compound & space group & method & result \\
\hline
Ag$_2$GaRh & P4/mmm, no. 123 & r2SCAN & number of 4p electrons per gallium atom in filled states 2.2; occupied Ga 4p band center relative to the Fermi level -3.91 eV \\
(HPOCl3)(AsF6) & Pnma & r2SCAN+rVV10 & number of 2p electrons per fluorine atom in filled states 5.6; barycentre of the filled part of the F 2p band referenced to the valence band edge E$_v$ -2.21 eV \\
InRhZn$_2$ & I-4m2, no. 119 & r2SCAN & number of 4d electrons per rhodium atom in filled states 8.7; occupied Rh 4d band center relative to the Fermi level -2.37 eV; number of 3d electrons per zinc atom in filled states 10; occupied Zn 3d band center relative to the Fermi level -7.71 eV; number of 5s electrons per indium atom in filled states 1.4; occupied In 5s band center relative to the Fermi level -6.68 eV \\
BiInO3 & Pna21 & r2SCAN & number of 5p electrons per indium atom in filled states 0.7; barycentre of the filled part of the In 5p band referenced to the valence band edge E$_v$ -3.50 eV; number of 2p electrons per oxygen atom in filled states 5.0; barycentre of the filled part of the O 2p band referenced to the valence band edge E$_v$ -2.37 eV \\
Hf$_3$MgPd$_{12}$ & P4/mmm, no. 123 & r2SCAN & number of 5d electrons per hafnium atom in filled states 2.7; occupied Hf 5d band center relative to the Fermi level -3.22 eV; number of 4d electrons per palladium atom in filled states 9.3; occupied Pd 4d band center relative to the Fermi level -2.98 eV \\
BaIn$_4$Ru & Pmma, no. 51 & r2SCAN & number of 5p electrons per barium atom in filled states 5.9; occupied Ba 5p band center relative to the Fermi level -13.62 eV; number of 4d electrons per ruthenium atom in filled states 7.6; occupied Ru 4d band center relative to the Fermi level -1.64 eV; number of 5s electrons per indium atom in filled states 1.2; occupied In 5s band center relative to the Fermi level -5.23 eV \\
Ca$_2$InNbO$_6$ & P2$_1$/c, no. 14 & r2SCAN & number of 5s electrons per indium atom in filled states 0.6; barycentre of the filled part of the In 5s band referenced to the valence band edge E$_v$ -5.17 eV; number of 5p electrons per indium atom in filled states 0.7; barycentre of the filled part of the In 5p band referenced to the valence band edge E$_v$ -3.02 eV; number of 4d electrons per niobium atom in filled states 2.6; barycentre of the filled part of the Nb 4d band referenced to the valence band edge E$_v$ -3.16 eV \\
P$_2$Sc$_6$SeTe$_3$ & C2/m, no. 12 & r2SCAN & number of 5p electrons per tellurium atom in filled states 4.7; occupied Te 5p band center relative to the Fermi level -3.97 eV; number of 4p electrons per selenium atom in filled states 4.8; occupied Se 4p band center relative to the Fermi level -5.12 eV \\